Within HSE06 ΔSCF on r2SCAN geometries, a Ga atom (with a share of the trapped electrons; neighbours O at 1.88, 1.95 and 1.97 Å; nearest metal Ga at 2.41 Å; 2.88 Å from the defect) at interstitial H (charge -1; as a hydroxyl; nearest metals Ga at 2.5 Å, Zn at 2.5 Å, Ga at 2.6 Å, Ga at 2.7 Å and Ga at 2.9 Å) in amorphous Ga-Zn oxide (Ga:Zn = 5:1) (remark: not checked against measurements; a learned potential made the glass; metals trap two of the electrons; without the cell's charged background, about 0.2 eV higher per unit of positive charge) is found to have a ΔE_B(Ga 2p) with respect to the pristine-film Ga average of -0.44 eV.

A Ga atom (neighbours O at 1.79, 1.84, 1.88 and 1.89 Å; nearest metal Ga at 2.96 Å; 1.93 Å from the defect) at an O vacancy (charge +2; the missing O was bonded to 1 In and 2 Ga; nearest metals Ga at 1.9 Å, Ga at 2.3 Å, In at 2.5 Å, In at 3.0 Å and Ga at 3.2 Å) in non-crystalline In–Ga–Zn oxide with [In]:[Ga]:[Zn] = 2:3:1 was studied in HSE06 ΔSCF on r2SCAN geometries (remark: not checked against measurements; a learned potential made the glass; without the cell's charged background, about 0.2 eV higher per unit of positive charge), where its ΔE_B(Ga 2p) with respect to the pristine-film Ga average equals 0.37 eV.